Computed values

tetragonal Pu5Si3 in I4/mcm by LDA → N(E) within ~0.4 eV of E_F 3.042 states/eV per atom, spin polarisation in the vicinity of the Fermi level 67.59 %, maximum spin magnetic moment on a single atom 5.110 Bohr magnetons
trigonal Hf2VS2Se4 in P-3m1, +1.6% uniaxial strain along [0001] by LDA → N(E) within ~0.2 eV of E_F 0.250 states/eV per atom, spin polarisation in the vicinity of the Fermi level 66.24 %, maximum spin magnetic moment on a single atom 1.115 Bohr magnetons
tetragonal CuZnHgBSe4 in I-4, +1% uniaxial strain along [100] by HSE06 → mean atomic volume 21.1 Å³ per atom
hexagonal Pd2BiTe in P-6m2 by HISS → theoretical band gap E_g 0.00 eV